Simulation summary

intermetallic TiTaWMo in Cmm2, +1.6% biaxial strain in the (010) plane by PET-OMAD-S (machine-learned potential) -> mean atomic volume 16.2 A^3/atom
cubic lanthanum aluminium oxide, +1.5% uniaxial strain along [110] by HSE06@PBE -> theoretical VBM–CBM gap 4.95 eV [experiment: unstrained LaAlO3 (perovskite, R-3c): band gap = 5.6 eV]
indium aluminum oxide InAlO₃ in R32, -3.6% biaxial strain in the (10-10) plane by DFT (PBE) -> strain energy Es 29.05 meV/atom, average in-plane normal stress (+ tensile, − compressive) -11.93 GPa
AlAsPTl in P3m1 by PET-OMAD-S (machine-learned potential) -> lowest optical phonon frequency at Γ (imaginary shown as negative) 49.26 1/cm
GeSi₃ in R3m by GW (G0W0@PBE) -> theoretical VBM–CBM gap 1.04 eV
lithium indium ditelluride in Fd3̄m by PBE+SOC (remark: doubtful) -> D(E) averaged from about 0.4 eV below to about 0.4 eV above EF 0.267 states/eV per atom
AlAsIn₂Sb₂ in P3m1 by DFT (PBE) (remark: without LO-TO splitting) -> maximum zone-center phonon frequency (no LO-TO splitting) 333 1/cm
ZrNbNi2 in Pm by r2SCAN meta-GGA -> mean atomic volume 15.5 A^3/atom
NaNi2SbO4 in P4/nmm by PBE+U -> total magnetic moment per atom 0.50 μ_B/atom
BaCaCd4Sb4 in P2/m by PET-OMat-S (machine-learned potential) -> formation energy per atom -0.48 eV per atom
tin silicide SnSi₂ in Fm3̄m by LAK -> D(E) averaged from about 0.2 eV below to about 0.2 eV above EF 0.501 states/eV per atom, average electron speed at the Fermi level 12.63 10⁵ m/s
magnesium cadmium calcium selenide Mg₂CdCaSe₄ in Cm, on the lattice of Mg2CdCaS4 by HSE06@PBE -> theoretical Eg (direct) 2.813 eV